| crystal | space group | theory | electron effective mass m* [m₀] | experiment |
|---|---|---|---|---|
| tetragonal Rb5AuCl4 | I4/mmm | r2SCAN+rVV10 | 0.48 | - |
| monoclinic Na3Sc2MoO6 | C2/m | r2SCAN+U | 1.70 | - |
| GeAs4Te7 | P-3m1 | r2SCAN+rVV10 | 0.13 | - |
| ThSe3 | P21/m | r2SCAN+rVV10 | 0.48 | - |
| Rb4Cl3F | Cmmm | r2SCAN+rVV10 | 0.45 | - |
| monoclinic Cs3Tm2YS6 | C2/m | r2SCAN+rVV10 | 0.47 | - |
| monoclinic LiSr2OsN4 | P21/m | r2SCAN | 4.00 | - |
| GaVO4 | I-4 | r2SCAN | 2.30 | - |
| hexagonal SrNiO3 (strontium nickelate) | P63mc | r2SCAN+U | 2.00 | - |
| triclinic CuNi2Br6 | P-1 | r2SCAN+U+rVV10 | 7.20 | - |
| monoclinic Rb3InNp2S6 | C2/m | r2SCAN+rVV10 | 0.34 | - |
| triclinic KMgBe2F8 | P-1 | r2SCAN | 23.00 | - |
| monoclinic C14H12O2Se | C2/c | r2SCAN+rVV10 | 4.10 | - |
| hexagonal SiO2 (silica) | P6322 | r2SCAN | 0.58 | SiO2 (amorphous): electron mass 0.5 m_e (film, tunnelling effective mass, thermally grown thin oxide, Fowler-Nordheim tunnelling) |
| monoclinic CsNaCoBr4 | P21/m | r2SCAN+U+rVV10 | 44.00 | - |
| orthorhombic Fr(NH3)NH2 | Pnma | r2SCAN | 0.37 | - |